Computed values

the decomposition of chemisorbed or physisorbed SiF2CH3 to surface-bound SiFCH3 and F on Ni/Si-terminated NiSi(111) was studied in harmonic transition-state theory on r2SCAN+rVV10//rev-vdW-DF2 (remark: the same calculation in rev-vdW-DF2 missed its lab check on barriers), where its base-10 logarithm of the forward reaction rate constant in s⁻¹ at 200 °C equals 6.2, its base-10 logarithm of the forward reaction rate constant in s⁻¹ at 300 °C equals 7.3, its base-10 logarithm of the forward reaction rate constant in s⁻¹ at 400 °C equals 8.0 and its log10 of the reverse reaction rate per site in s⁻¹ at unit coverages and 300 °C equals 3.9.
the decomposition of chemisorbed or physisorbed BBB to surface-bound B2 and B on Al/Rh-terminated RhAl(110) was studied in harmonic transition-state theory on RPBE//rev-vdW-DF2 (remark: the barrier may be too low, as DFT didn't follow the whole path), where its base-10 logarithm of the forward reaction rate constant in s⁻¹ at 200 °C equals -0.4, its base-10 logarithm of the forward reaction rate constant in s⁻¹ at 300 °C equals 1.9, its base-10 logarithm of the forward reaction rate constant in s⁻¹ at 400 °C equals 3.6 and its log10 of the reverse reaction rate per site in s⁻¹ at unit coverages and 300 °C equals 7.0.